Computed values

Within PBEsol on r2SCAN+rVV10 geometries, a free-standing (101) film of 8 cation layers cut from polar orthorhombic (Pca21) HfO2 (polar axis c, with 3 × (O added as a peroxide) on each face per 36 Å² cell) (remark: not checked against measurements; includes the effect of the field from its faces' net charge; the bare film is only metastable) is found to have an adsorption energy per O atom as peroxide, relative to the bare film and O$_2$ (negative if favorable) of 0.163 eV.
InAs [F$\bar{4}$3m] (in shear on (001) along [110], other stresses relaxed) was studied in DFT-PBEsol, where its shear force per unit deformed area at 21% shear strain equals 6.09 GPa, its shear force per unit deformed area at 24.5% shear strain equals 6.62 GPa, its shear force per unit deformed area at 28% shear strain equals 6.89 GPa, its shear force per unit deformed area at 31.5% shear strain equals 6.83 GPa and its shear force per unit deformed area at 35% shear strain equals 5.71 GPa.
the dissociation of adsorbed Rh(CH$_2$CHCH$_2$)$_3$ to adsorbed Rh(CH$_2$CHCH$_2$)$_2$ and CH$_2$CHCH$_2$ on the Rh(211) surface with CO preadsorbed at a coverage of 7.3 nm⁻² (1.78 nm² cell) was studied in rev-vdW-DF2 (remark: this method missed its lab check on clean surfaces' barriers; an adsorbed state may be short-lived), where its energy barrier for the surface reaction from the adsorbed initial state equals 0.01 eV.
Within DFT-HSE06, Zr on Si's site next to interstitial Li in α-quartz SiO2 [P3221] (charge 0, spin 1/2, about C2 symmetry, nucleus: O with 1 Si at 1.59 Å and 1 Zr at 1.95 Å, 1.95 Å from the atom with the most spin, mean of 2 alike) is found to have a l = 1 component of the spin population in the atom's PAW sphere of -0.004 electrons.
Within binary-encounter-Bethe (BEB) theory on G0W0 levels//ωB97X-D3(BJ), gaseous Ru(allyl)(CO) (name: (allyl)(carbonyl)ruthenium) (remark: not checked against measurements) is found to have an electron-impact TICS at 50 eV of 17.9 Å², an electron-impact TICS at 70 eV of 18.8 Å², an electron-impact TICS at 100 eV of 18.3 Å², an electron-impact TICS at 200 eV of 14.7 Å², an electron-impact TICS at 500 eV of 8.73 Å² and an electron-impact TICS at 1000 eV of 5.32 Å².
A complex of a Ge-on-Al substitution and an Y-on-Al substitution in 2H-AlN (charge 0, spin 1/2, about C1 symmetry, nucleus: Al with 4 N at 1.87 to 1.89 Å, 3.17 Å from the atom with the most spin) was studied in DFT-HSE06 (remark: this charge is never the stable one; the isotropic part lacks core polarization), where its isotropic hyperfine parameter a for ²⁷Al equals 29.0 MHz and its ²⁷Al anisotropic hyperfine constant b (A∥ = a + 2b) equals 2.24 MHz.
Within r2SCAN+rVV10, the etch step (*N)2(*NH)Ti(NH2) + HF(g) → (*N)2(*NH)TiF + NH3(g) (HF replacing NH2; Ti in place of the reacting Si atom) on β-Si3N4(0001) with 6.0 NH2 and 6.0 NH per nm² (1.50 nm² cell) (remark: this method missed its lab check on barriers; a higher saddle may lie on the way; the saddle covers only a later part of the step) is found to have an activation energy relative to the start of the reaction path of 0.02 eV, a TS energy relative to isolated reactants of -1.42 eV and an overall energy barrier (largest increase from any state to a subsequent one, including desorption) of 0.27 eV.
Within rev-vdW-DF2, the band of the Si-O stretch of OH bonded to Si (5 modes per cell) at the reacting site before the step O-H* + SiMe3(NMe2) → O-SiMe3* + HNMe2 on OH-functionalized Si(111) surface with one group bonded to each top-layer Si (1.2 nm² cell) (remark: an idealized termination) is found to have a mean internuclear distance r of the bonds taking part in the stretch of 1.688 Å.
Within DFT-r2SCAN, Co on the Ni site at the (011) twin boundary in MnP-type NiSi (substituting on the most compressed Ni site, one solute atom per 0.66 nm²) (remark: not checked against measurements) is found to have a solute binding energy relative to a substitutional site in bulk NiSi, negative if bound of -0.02 eV.
H diffusion along the Σ7 (0001) twist grain boundary in hcp Ru was studied in DFT-r2SCAN (remark: this method missed its lab check), where its [3$\bar{1}$$\bar{2}$0] diffusion activation energy, migration plus any defect formation equals 0.60 eV, its [$\bar{1}$5$\bar{4}$0] diffusion activation energy, migration plus any defect formation equals 0.60 eV, its activation energy in the easiest direction minus the bulk value equals 0.09 eV and its Q$_{gb}$ − Q$_v$ + E$_{seg}$ (minimum over directions, E$_{seg}$ < 0 for segregation) equals -0.12 eV.
the gas-phase formation of Al(NH$_2$)$_2$Cl and CH$_4$ from Al(CH$_3$)(NH$_2$)Cl and NH$_3$ by protonolysis was studied in PW6B95-D3(BJ)//ωB97X-D3(BJ) (remark: the same calculation in ωB97M-V missed its lab check on activation energies), where its singlet TS enthalpy relative to isolated reactants (T = 298 K) equals 34.2 kJ/mol.
Within DD-PBE0 on HSE06 geometries, a complex of a P-on-Si substitution and a Hf-site vacancy in HfSiO$_4$ [I4$_1$/amd] (charge 0, spin 1/2, about C1 symmetry, nucleus: O with 1 Si at 1.63 Å and 2 Hf at 2.10 to 2.33 Å, 2.76 Å from the atom with the most spin) (remark: this charge is never the stable one; the sign means little, as η is near 1) is found to have a ¹⁷O C$_Q$ of 2.89 MHz.
V_O + F near the interface of a-Al$_2$O$_3$ on a-SiO$_2$ (0.5 Å into the amorphous Al2O3 from interface 2) was studied in TASK (remark: one site in one model; a metastable level in HSE06; the same calculation in HSE06 missed its lab check), where its (+1/0) charge transition level above the VBM of amorphous Al$_2$O$_3$ equals 4.87 eV and its (0/-1) charge transition level above the VBM of amorphous Al$_2$O$_3$ equals 3.94 eV.
Within DFT-PBEsol, the Σ3 (110) twist grain boundary in fcc Au (remark: not checked against measurements) is found to have an interfacial work of separation of 2.14 J/m2.
Within HISS, interstitial molecular O$_2$ in amorphous indium zinc oxide (In:Zn = 2:1) (at a site beside a void where it rests at charge 0 as a triplet O2 molecule, with O bonded to Zn at 2.45 Å, and O bonded to In at 2.59 Å, Fermi level at the conduction band minimum, against O2 gas) (remark: a learned potential made the glass; not checked against measurements, and a related check on crystals missed; without dispersion; one site in one model) is found to have a defect formation energy, q = -2 of 0.07 eV.
tetragonal (P42/nmc) Hf0.5Zr0.5O2 with La on 6.25% of the cation sites, Y on 6.25% of the cation sites and compensating vacancies on 3.12% of the O sites (stress-free, one quasi-random Hf14Zr14La2Y2O62 cell) was studied in DFT-r2SCAN (remark: the same calculation in r2SCAN+rVV10 missed its lab check; the tetragonal cell is distorted, and is tetragonal only on average), where its mean static dielectric constant at fixed strain equals 40.3, its lowest principal low-frequency permittivity at constant strain, electronic plus ionic equals 25.4, its intermediate principal static dielectric constant (strain-clamped) equals 42.6 and its maximum principal value of the clamped static dielectric tensor (constant strain) equals 52.9.